DFT results

According to r²SCAN+rVV10 with HSE06 band edges, a Cd antisite on the Hg site (Cd$_{\mathrm{Hg}}$) in ordered Hg$_{0.125}$Cd$_{0.875}$Te (F-43m, No. 216) (under the most favorable growth conditions for the defect) has a defect formation energy at mid-gap of -0.02 eV.
At the DD-RSH-CAM level, substitutional Ta on the Pb site (Ta$_{\mathrm{Pb}}$) in ordered PbZr$_{0.5}$Ti$_{0.5}$O$_3$ (R3m, No. 160) (3a (0, 0, 0)) (remark: further charges may be stable) shows a (+3/+2) defect level above the top of the valence band of 2.82 eV, a (+3/+2) defect level below the bottom of the conduction band of 1.54 eV, a (+2/+1) defect level above the top of the valence band of 4.01 eV and a (+2/+1) defect level below the bottom of the conduction band of 0.34 eV.
According to r2SCAN, a randomly substituted solid solution of Nb$_3$Te$_{0.75}$Rh$_{0.25}$ (Pm-3n, No. 223) has an enthalpy of mixing of 24.7 meV/atom, a ΔH$_{mix}$/[x(1 − x)] of 0.528 eV per shared site, a density of 9.22 g/cm^3 and a (V − V$_{Vegard}$)/V$_{Vegard}$ of 0.2 %.
At the HSE06 level, F on O's site next to a vacancy of O in wurtzite BeO (P63mc) shows a binding energy E$_b$ for Fermi energy at the valence band edge (positive if bound) of -1.11 eV, a binding energy E$_b$ for Fermi energy at mid-gap (positive if bound) of 0.06 eV and a binding energy E$_b$ for neutral defects (positive if bound) of 1.17 eV.
At the r²SCAN with HSE06 band edges level, substitutional S on the N site (S$_{\mathrm{N}}$) in pseudowollastonite-type YSiO$_2$N (C2/c, No. 15) (crystallographic site 8f, atomic coordinates (0.1, 0.34, 0.12)) (remark: further charges may be stable; By its imaginary polar vibration the perfect crystal would distort at 0 K, and these numbers are for the undistorted form) shows a (+1/-1) defect level above the top of the valence band of 4.15 eV, a (+1/-1) defect level below the bottom of the conduction band of 1.62 eV, a (-1/-3) defect level above the top of the valence band of 4.92 eV and a (-1/-3) defect level below the bottom of the conduction band of 0.85 eV.
According to r²SCAN+rVV10 with HSE06 band edges, substitutional Si on the Ga site (Si$_{\mathrm{Ga}}$) in ordered AgGaTe$_{1.5}$Se$_{0.5}$ (C2, No. 5) (remark: further charges may be stable) has a (+1/-1) defect level above the top of the valence band of 1.16 eV and a (+1/-1) defect level below the bottom of the conduction band of 0.10 eV.
At the r2SCAN level, the Cu$_{12}$Sb$_3$AsS$_{16}$(011) surface (Amm2, No. 38) (outermost layer Cu$_6$Sb$_2$, subsurface S) shows a WF of 4.08 eV.
According to r²SCAN+rVV10, the (11-1) surface of Mg2Sn2AsP3 (C2) (ending in MgSnAsP over MgSnP2, from the bulk band edges) has an EA of 3.90 eV.
At the r²SCAN+rVV10 with HSE06 band edges level, a Te antisite on the Cd site (Te$_{\mathrm{Cd}}$) in defect chalcopyrite CdAl$_2$Te$_4$ (I-4, No. 82) (remark: further charges may be stable) shows a (+2/+1) defect level above the top of the valence band of 0.23 eV, a (+2/+1) defect level below the bottom of the conduction band of 2.34 eV, a (+1/0) defect level above the top of the valence band of 0.72 eV, a (+1/0) defect level below the bottom of the conduction band of 1.85 eV, a (0/-2) defect level above the top of the valence band of 1.60 eV and a (0/-2) defect level below the bottom of the conduction band of 0.97 eV.
According to r²SCAN+rVV10, the BS$_2$(10-1) surface (P2$_1$/c, No. 14) (outermost layer S (out of BS), subsurface 2 S, B (out of BS), S, B, B, S and BS, from the bulk band edges) has an EA of 3.41 eV.
According to HSE06, the half-Heusler TmNiBi(111) surface (outermost layer Bi, subsurface Ni, from the bulk band edges) (remark: 4f levels left out) has an EA of 4.42 eV.
According to r²SCAN with HSE06 band edges, substitutional Cl on the O site (Cl$_{\mathrm{O}}$) in Sr$_2$PO$_3$N (Pnma, No. 62) (on the 8d position, fractional coordinates 0.23, 0.53, 0.33) (remark: further charges may be stable) has an emission linewidth at 300 K for hole capture by the -1 charge state of 0.76 eV.